DFT results

reaction Rh(C2H4)2(acac)* → Rh(C2H4)2* + acac* on Rh(111) precovered with 10.2 O per nm², 1.57 nm² cell, acac: acetylacetonate by harmonic transition-state theory on RPBE//rev-vdW-DF2 (remark: may be too fast, as any rise to the separated fragments isn't counted) → log10 of the reactive sticking coefficient at 300 °C, neglecting site blocking by the layer -25.6
surface reaction Ru(acac)3(ads) → Ru(acac)2(ads) + acac(ads) on Ru(10-15) at an initial O coverage of 5.9 nm⁻², 1.69 nm² cell, acac: acetylacetonate by harmonic transition-state theory on RPBE//rev-vdW-DF2 (remark: the layer rearranges into a higher form than its reference, and a lower one may exist; the search may have missed a lower arrangement of the layer; may be too fast, as any rise to the separated fragments isn't counted) → log10 of the reactive sticking coefficient at 300 °C, neglecting site blocking by the layer -28.4
the reaction Mo(CO)6* → Mo(CO)5* + CO* on Mo(321) precovered with 10.8 H per nm², 1.67 nm² cell by harmonic transition-state theory on rev-vdW-DF2 (remark: this method missed its lab check on clean surfaces' barriers; the saddle has no imaginary mode on a rigid slab; may be too fast, as any rise to the separated fragments isn't counted) → log10 of the reactive sticking coefficient at 300 °C, neglecting site blocking by the layer 0.0
elementary step SiH4(ad) → SiH3(ad) + H(ad) on acac-modified Ir(211) (ligand density 1.6 nm⁻²), 1.82 nm² cell, acac: acetylacetonate by harmonic transition-state theory on r2SCAN+rVV10//rev-vdW-DF2 (remark: the same calculation in rev-vdW-DF2 missed its lab check on clean surfaces' barriers; the layer has a lower arrangement that the search missed; counts from the reactant's rearranged layer; the search may have missed a lower arrangement of the layer; the saddle is mainly another motion than the bond's breaking; further bonds break past the saddle) → log10 of the reactive sticking coefficient at 300 °C, neglecting site blocking by the layer -3.9